DFT results

a free-standing (001) film of 6 cation layers cut from polar orthorhombic (Pca21) ZrO2 (polar axis c, 1×2 cell, with 2 × (OH⁻ added on the positive face and H⁺ added on the negative face), doped with 1 Ce for Zr per 53 Å² cell, dopants in the outermost cation layer at the polarization's positive face) was studied in r²SCAN+rVV10 (remark: not checked against measurements), where its solution energy (taking up fluorite CeO2 and giving off monoclinic ZrO2) equals -0.188 eV per Ce.